First-principles data

With r²SCAN+rVV10, we obtain for orthorhombic Nb<sub>5</sub>B<sub>6</sub>(010) on tetragonal ZrO<sub>2</sub>(001) a minimum atom–atom distance between film and substrate of 2.02 Å and an interface dipole Δ of -0.46 eV.

Calculations on tetragonal CoPt(100) on cubic Dy<sub>2</sub>O<sub>3</sub>(110) with r²SCAN+rVV10 yield a minimum atom–atom distance between film and substrate of 1.88 Å and an interface dipole Δ of 2.32 eV.

With r²SCAN+rVV10, we obtain for cubic PdSb<sub>2</sub>(110) on tetragonal Cu<sub>2</sub>HgGeS<sub>4</sub>(110) a minimum atom–atom distance between film and substrate of 2.36 Å and an interface dipole Δ of -0.97 eV.

Calculations on orthorhombic VB(010) on tetragonal HfO<sub>2</sub>(100) with r²SCAN+rVV10 yield a minimum atom–atom distance between film and substrate of 1.91 Å and an interface dipole Δ of 0.96 eV.

With r²SCAN+rVV10, we obtain for hexagonal WN(0001) on cubic Ca<sub>3</sub>SnO(110) a minimum atom–atom distance between film and substrate of 2.27 Å and an interface dipole Δ of 5.11 eV.

With r²SCAN+rVV10, we obtain for cubic BaNbO<sub>3</sub>(100) on tetragonal Ga<sub>2</sub>Te<sub>5</sub>(121) a minimum atom–atom distance between film and substrate of 3.41 Å and an interface dipole Δ of -2.18 eV.

With r²SCAN+rVV10, we obtain for rhombohedral PdCoO<sub>2</sub>(01-12) on monoclinic HfSe<sub>3</sub>(001) a minimum atom–atom distance between film and substrate of 2.62 Å and an interface dipole Δ of -0.23 eV.

Calculations on hexagonal LaGa<sub>2</sub>(0001) on orthorhombic BaCu<sub>2</sub>Se<sub>2</sub>(101) with r²SCAN+rVV10 yield a minimum atom–atom distance between film and substrate of 2.85 Å and an interface dipole Δ of -0.64 eV.